DFT results

compound; case; method; remark; Fermi level above the 4H-SiC VBM at which charge states -1 and -2 have equal formation energy [eV]
C-for-Si substitution in the near-interface region of the SiO₂/4H-SiC(11̄00) stack; site with 1 C and 3 O neighbors in amorphous SiO₂, 0.3 Å away from interface 1; DFT-r2SCAN; "one site in one model; a metastable level in HSE06; includes a wider rearrangement of the stack; involves a charge that breaks a bond of the interface's own; the same calculation in HSE06 missed its lab check"; 1.50